We ran r2SCAN ΔSCF on r2SCAN+rVV10 geometries on an F atom (in F4W; bonded to W, and to Ti of the surface; one of 2 alike) of reacted WF6 (split into F4W (on Si and Ti), F (on Si and Ti) and F (on Ti)) on clean C54 TiSi₂(001) surface (coverage 0.64 per nm²) (remark: not checked against measurements; the thin slab distorts; the surface is metastable, as it has a lower form; other products may be lower) and found that its ΔBE(F 1s) vs. F bonded to W in WF₆(g) (adsorbate-free surface work function Φ added) is -4.31 eV, its F 1s binding-energy shift excluding final-state relaxation, relative to F bound to W in gaseous WF₆ and aligned to the vacuum level by adding the adsorbate-free work function is -1.58 eV and its final-state component ΔE_final of the F 1s shift from F bonded to W in WF₆ gas, after addition of the work function of the surface without adsorbate is -2.73 eV.